Task: estimate the Tersoff (force field) result for open-framework Si (Si24) (Cmcm) (-3.6% uniaxial strain along [010]).
Answer: E_strained − E_unstrained 10.64 meV atom⁻¹ and stress along the uniaxial loading direction (positive for tension) -4.174 GPa

Task: estimate the DFT-PBEsol result for t-hafnium oxide (ε_[001] = +3%, uniaxial).
Answer: length of lattice vector a 3.541 Å, c 5.285 Å, crystal density 10.55 g/cm^3, mean nearest-neighbor separation 2.046 Å, minimum first-shell coordination distance d_min of Hf 2.046 Å and distance from Hf to its farthest first-shell neighbor 2.046 Å
Experiment gives unstrained HfO2 (tetragonal, P42/nmc) a density of 10.1 g/cm³.

Task: estimate the DFT-PBE result for C₆GeSi₆Sn (R3m) (ε_[112̄0] = -2%, uniaxial).
Answer: length of lattice vector a 3.220 Å, c 58.24 Å, crystal density 4.167 g/cm^3, mean nearest-neighbor separation 1.941 Å, minimum first-shell coordination distance d_min of Si 1.843 Å and distance from Si to its farthest first-shell neighbor 1.960 Å

Task: estimate the MACE-MPA-0 (machine-learned potential) result for chromium phosphide (Cr₃P) (I4̄) (remark: doubtful).
Answer: atomic volume 11.2 Å³/atom

Q: What does DFT (r2SCAN) give for cobalt iridium silicide (Co₂IrSi₆) (P3̄m1)?
A: The atomic volume is 13.4 Å³/atom.

Task: estimate the GLLB-SC result for ordered Ge₁.₅Si₁.₅N₄ (Pm).
Answer: conduction-band effective mass 0.36 m_0

Q: What does DFT (LDA) give for S (P3121)?
A: The bulk elastic modulus is 24 GPa.
Measurements on S (orthorhombic, Fddd) find a bulk modulus of 7.7 GPa.

Q: What does DFT-PBEsol give for hafnium titanium aluminum nitride (HfTi₃AlN₃) (P6̄m2) (+2% axial strain along [112̄0] at fixed cross-section)?
A: The mean nearest-neighbor separation is 2.199 Å, the minimum first-shell coordination distance d_min of Hf is 2.192 Å and the distance from Hf to its farthest first-shell neighbor is 2.224 Å.